Simulation summary

cobalt aluminide (CoAl) (Pm-3m), free-standing 3.99 nm thick (110) film, 20-layer slab by RPBE on rescaled PBEsol geometries (remark: not checked against measurements) -> excess energy over the bulk crystal (0 K) 0.071 eV/atom, excess energy per nominal surface area (0 K) 1.96 J/m²
Mo (Im-3m), free-standing 1.69 nm diameter [100] nanowire, 45 atoms per repeat by RPBE on rescaled r2SCAN geometries (remark: not checked against measurements) -> excess energy over the bulk crystal (0 K) 0.670 eV/atom, excess energy per nominal surface area (0 K) 2.85 J/m²
molybdenum phosphide (MoP) (P-6m2), free-standing 1.21 nm diameter [2-1-10] nanowire, 26-atom Mo13P13 repeat unit by PBEsol on rescaled r2SCAN geometries (remark: not checked against measurements) -> excess energy over the bulk crystal (0 K) 0.770 eV/atom, excess energy per nominal surface area (0 K) 2.63 J/m²
TiN (Fm-3m), free-standing 0.75 nm diameter [110] nanowire, 14 atoms per repeat, as Ti7N7 by r²SCAN (remark: not checked against measurements; magnetic here, unlike the bulk, perhaps spuriously) -> excess energy over the bulk crystal (0 K) 0.892 eV/atom, excess energy per nominal surface area (0 K) 2.83 J/m²